Task: estimate the r2SCAN+rVV10 result for monoclinic ordered Sn0.5Ge0.5S0.25Se0.75 (Pm, no. 6) ((001) in-plane biaxial strain of +3%, no out-of-plane cell relaxation).
Answer: mean distance to the nearest neighbour 2.589 Å, shortest distance from Ge to its first shell of neighbours 2.407 Å and longest distance from Ge to its first shell of neighbours 2.616 Å

Q: What does PBE give for a 2D form of BiSbSe3 (uniaxial strain ε_xx = -2%, x ∥ shortest lattice vector)?
A: The mean distance to the nearest neighbour is 2.871 Å, the height between the outermost atoms is 7.027 Å, the shortest distance from Bi to its first shell of neighbours is 2.858 Å, the longest distance from Bi to its first shell of neighbours is 3.097 Å and the transverse strain in the plane is 0.490 %.

Task: estimate the PBEsol result for rhombohedral AlBiO3 ((0001) in-plane biaxial strain of -3%, no out-of-plane cell relaxation).
Answer: mean distance to the nearest neighbour 1.951 Å, shortest distance from Al to its first shell of neighbours 1.851 Å and longest distance from Al to its first shell of neighbours 1.919 Å

Q: What does PBE give for a 2D form of S4SnTi?
A: The mean distance to the nearest neighbour is 2.485 Å, the height between the outermost atoms is 2.905 Å, the lattice constant a is 3.549 Å, the lattice constant b is 6.295 Å and the mean distance from the Ti site to its 6 nearest neighbours is 2.470 Å.

Task: estimate the LDA result for a 2D form of I8Nb3.
Answer: mean distance to the nearest neighbour 2.780 Å, height between the outermost atoms 3.994 Å, lattice constant a 7.455 Å and mean distance from the I site to its first shell of neighbours 2.807 Å

Task: estimate the PBEsol result for rhombohedral Rh3Te8 (R-3, no. 148) (uniaxial ε_[1-100] = -2.25%, ε_⊥ = 0).
Answer: mean distance to the nearest neighbour 2.623 Å, shortest distance from Te to its first shell of neighbours 2.615 Å and longest distance from Te to its first shell of neighbours 2.880 Å

Task: estimate the PBEsol result for cubic NiO6Sr2W ((111) in-plane biaxial strain of -2.4%, no out-of-plane cell relaxation).
Answer: mean distance to the nearest neighbour 2.065 Å, shortest distance from Sr to its first shell of neighbours 2.706 Å and longest distance from Sr to its first shell of neighbours 2.750 Å

Q: What does PBEsol give for orthorhombic Hf3PbSe8 (Cmmm, no. 65) (uniaxial ε_[010] = +1.5%, ε_⊥ = 0)?
A: The mean distance to the nearest neighbour is 2.624 Å, the shortest distance from Hf to its first shell of neighbours is 2.566 Å and the longest distance from Hf to its first shell of neighbours is 2.771 Å.